{"formula": "Ag3VSe4", "sg": "P-43m", "case": "neutral Ag interstitial, 32-atom cell", "xc": "mBEEF", "total spin moment per cell [μ_B]": 1, "maximum atom-resolved spin moment [μ_B]": 0.634}
{"formula": "Cd₂HgZnTe₄", "sg": "Amm2, orthorhombic", "case": "vanadium substituting for Zn, 1 in 4", "xc": "DFT (LDA)", "remark": "doubtful: the moment doesn't fit the electron count, so bands are partly filled on this k-mesh", "total spin moment per cell [μ_B]": 2.75, "maximum atom-resolved spin moment [μ_B]": 2.668}
{"formula": "ThCoSb", "sg": "F-43m, cubic", "case": "V_Th× center, 48-atom cell", "xc": "MGGAC", "total spin moment per cell [μ_B]": 3.988, "maximum atom-resolved spin moment [μ_B]": 1.352}
{"formula": "Al₃As₂Sb", "sg": "Pm, monoclinic", "case": "V_As× center (site 1 of 4), 48-atom cell", "xc": "DFT (LDA)", "remark": "doubtful", "total spin moment per cell [μ_B]": 0.498, "maximum atom-resolved spin moment [μ_B]": 0.114}
{"formula": "NiAs-type MgTe", "sg": "P63/mmc", "case": "Ta substituting for Mg, 1 in 36", "xc": "DFT-PBEsol", "remark": "doubtful: the moment doesn't fit the electron count, so bands are partly filled on this k-mesh", "total spin moment per cell [μ_B]": 2.5, "maximum atom-resolved spin moment [μ_B]": 1.522}
{"formula": "Ca₂MnWO₆", "sg": "P2₁/c, monoclinic", "case": "W_Mn× center, 40-atom cell", "xc": "r²SCAN+rVV10", "remark": "not the ground state", "total spin moment per cell [μ_B]": 17, "maximum atom-resolved spin moment [μ_B]": 4.253}
{"formula": "BaPbHf₂O₆", "sg": "Amm2, orthorhombic", "case": "Cu_Pb center, 1 in 4", "xc": "r²SCAN+rVV10", "total spin moment per cell [μ_B]": 1, "maximum atom-resolved spin moment [μ_B]": 0.635}
{"formula": "ScAuO₃", "sg": "Cmmm, orthorhombic", "case": "Liᵢ× center, 30-atom cell", "xc": "DFT-PBEsol", "total spin moment per cell [μ_B]": 1, "maximum atom-resolved spin moment [μ_B]": 0.417}
{"formula": "cotunnite-type CaF₂", "case": "W_Ca center, 1 in 8", "xc": "LDA+U", "total spin moment per cell [μ_B]": 4, "maximum atom-resolved spin moment [μ_B]": 2.966}
{"formula": "InNbO4", "sg": "P2/c", "case": "Hg substituting for In, 1 in 4", "xc": "DFT-r2SCAN", "total spin moment per cell [μ_B]": 1, "maximum atom-resolved spin moment [μ_B]": 0.206}
{"formula": "CePdGa₆", "sg": "P4/mmm, tetragonal", "case": "Ce_Ga× center (next to 5 Ga), 32-atom cell", "xc": "DFT-PBEsol", "remark": "doubtful: the cells may be in different spin or electronic states, so their differences needn't come from the stated change", "total spin moment per cell [μ_B]": 3.072}
{"formula": "YMnCo4", "sg": "F-43m", "case": "neutral Co vacancy, 24-atom cell", "xc": "optPBE-vdW", "remark": "doubtful", "total spin moment per cell [μ_B]": 35.82}
{"formula": "Sr₄Hf₃ZrO₁₂", "sg": "P-1, triclinic", "case": "K_Sr center (site 2 of 2), 1 in 8", "xc": "DFT-PBEsol", "remark": "doubtful: the moment doesn't fit the electron count, so bands are partly filled on this k-mesh", "total spin moment per cell [μ_B]": 0.666, "maximum atom-resolved spin moment [μ_B]": 0.051}
{"formula": "BeCd4Se5", "sg": "I-4", "case": "P substituting for Se (next to 4 Cd), 1 in 15", "xc": "DFT-r2SCAN", "remark": "doubtful: the moment doesn't fit the electron count, so bands are partly filled on this k-mesh", "total spin moment per cell [μ_B]": 0.778, "maximum atom-resolved spin moment [μ_B]": 0.187}
{"formula": "epsilon-FeSi", "case": "Al_Si center, 1 in 16", "xc": "DFT-PBEsol", "total spin moment per cell [μ_B]": 0.996, "maximum atom-resolved spin moment [μ_B]": 0.124}
{"formula": "H2CoSO5", "sg": "C2/c", "case": "N substituting for O (next to 1 H and 1 S), 10% N", "xc": "vdW-DF-cx", "remark": "doubtful: the moment doesn't fit the electron count, so bands are partly filled on this k-mesh", "total spin moment per cell [μ_B]": 6.837, "maximum atom-resolved spin moment [μ_B]": 2.706}
{"formula": "La2TeH4", "sg": "R-3m", "case": "P substituting for Te, 14.3% P", "xc": "SCAN+rVV10", "total spin moment per cell [μ_B]": 1, "maximum atom-resolved spin moment [μ_B]": 0.252}
{"formula": "wurtzite GaAs", "sg": "P6₃mc, hexagonal", "case": "Ti_Ga center, 1 in 24", "xc": "DFT-PBEsol", "remark": "doubtful: the moment doesn't fit the electron count, so bands are partly filled on this k-mesh", "total spin moment per cell [μ_B]": 0.872, "maximum atom-resolved spin moment [μ_B]": 0.609}
{"formula": "La₄Ti₃O₁₂", "sg": "R-3, rhombohedral", "case": "Cd_La center (6-fold site), 1 in 8", "xc": "DFT-PBEsol", "remark": "doubtful: the moment doesn't fit the electron count, so bands are partly filled on this k-mesh", "total spin moment per cell [μ_B]": 0.899, "maximum atom-resolved spin moment [μ_B]": 0.054}
{"formula": "anti-CdCl2-type Cs₂O", "case": "Liᵢ× center, 36-atom cell", "xc": "DFT-PBEsol", "remark": "doubtful", "total spin moment per cell [μ_B]": 0.000, "maximum atom-resolved spin moment [μ_B]": 0.000}
{"formula": "Li₂ThTl₂S₄", "sg": "C2/m, monoclinic", "case": "Sb_S center (next to 1 Li), 1 in 16", "xc": "DFT-r2SCAN", "total spin moment per cell [μ_B]": 1, "maximum atom-resolved spin moment [μ_B]": 0.372}
{"formula": "α-cristobalite GeO2", "sg": "P41212", "case": "Ga substituting for Ge, 1 in 8", "xc": "OFR2", "total spin moment per cell [μ_B]": 1, "maximum atom-resolved spin moment [μ_B]": 0.176}
{"formula": "tetragonal BaMoO₄", "case": "Zr_Mo center, 1 in 4", "xc": "AM05", "total spin moment per cell [μ_B]": 2, "maximum atom-resolved spin moment [μ_B]": 0.557}
{"formula": "delafossite AgAlO₂", "sg": "R-3m, rhombohedral", "case": "Ni_Al center, 25% Ni", "xc": "PBEsol+SOC", "total spin moment per cell [μ_B]": 1, "maximum atom-resolved spin moment [μ_B]": 0.762, "highest atom-resolved orbital moment m_L in absolute value [μ_B]": 0.053}
{"formula": "Al₃B₄N₇", "sg": "R3m, rhombohedral", "case": "C_N center (site 2 of 7), 4.76% C", "xc": "revTPSS", "total spin moment per cell [μ_B]": 1, "maximum atom-resolved spin moment [μ_B]": 0.306}
{"formula": "monoclinic InVO₄", "sg": "C2/m, monoclinic", "case": "P_O center (site 1 of 5), 1 in 32", "xc": "DFT-PBEsol", "total spin moment per cell [μ_B]": 1, "maximum atom-resolved spin moment [μ_B]": 0.315}
{"formula": "Ba₂OsH₆", "sg": "Fm-3m, cubic", "case": "V_H× center, 36-atom cell", "xc": "SCAN", "total spin moment per cell [μ_B]": 1, "maximum atom-resolved spin moment [μ_B]": 0.269}
{"formula": "Ga7As6Sb", "sg": "Cm", "case": "neutral Ga vacancy (site 2 of 7), 42-atom cell", "xc": "DFT-HSE06", "total spin moment per cell [μ_B]": 1, "maximum atom-resolved spin moment [μ_B]": 0.100}
{"formula": "zinc-blende CdS", "sg": "F-43m", "case": "Fe substituting for Cd, 1 in 16", "xc": "N12", "total spin moment per cell [μ_B]": 3.999, "maximum atom-resolved spin moment [μ_B]": 3.162}
{"formula": "Pt₂AgSe₄", "sg": "P2/m, monoclinic", "case": "V_Ag× center, 28-atom cell", "xc": "DFT-PBEsol", "remark": "doubtful: the moment doesn't fit the electron count, so bands are partly filled on this k-mesh", "total spin moment per cell [μ_B]": 0.625, "maximum atom-resolved spin moment [μ_B]": 0.102}
{"formula": "CuCrGeS4", "sg": "C2/m", "case": "neutral S-on-Ge antisite, 28-atom cell", "xc": "DFT-r2SCAN", "total spin moment per cell [μ_B]": 0.000, "maximum atom-resolved spin moment [μ_B]": 2.733}
{"formula": "LaSc₃O₆", "sg": "R3, rhombohedral", "case": "Sr_La center, 1 in 4", "xc": "DFT-r2SCAN", "total spin moment per cell [μ_B]": 1, "maximum atom-resolved spin moment [μ_B]": 0.095}